molybdenum (100) (clean starting surface, added fluorine coverage 2.5 nm⁻²), recoil ejection of MoF from the surface, kick along the outward normal to the group MoF as a whole with ligands that it shared with its neighbours, which has 9 Mo-Mo and 1 F-Mo bonds to the surface and whose Mo lies 1.67 Å below the highest atom, 0.79 nm² cell at 0 K; r²SCAN molecular dynamics (remark: not checked against measurements); outward kinetic energy left to the MoF once it has escaped (estimated after a recoil of 7.908 eV) 0.25 eV; outward kinetic energy left to the MoF once it has escaped (estimated after a recoil of 10.68 eV) 3.09 eV